Computed values

Within r²SCAN+U+rVV10, Cu2Ti5O12 in P21/c is found to have a shear modulus of 91 GPa and a Young's modulus of 238 GPa.

Within an optimally tuned hybrid (PBE-based), Na5Au3Hf4O12 in C2/m, no. 12 is found to have a tuned share of exact exchange at short range of 30.5 % and a spread of the Wannier function that it's tuned on of 1.72 Å².

An indium-on-tin substitution in Sc2Sn3Cl12 in Pm, no. 6 was studied in the study of a defect (r²SCAN+rVV10, against HSE06's band edges), where its dopant's formation energy in mid-gap equals 0.12 eV.

Within r2SCAN, rhombohedral K2Sn2O3 in R-3m, no. 166 is found to have a net magnetic moment of 0.00 μB per atom.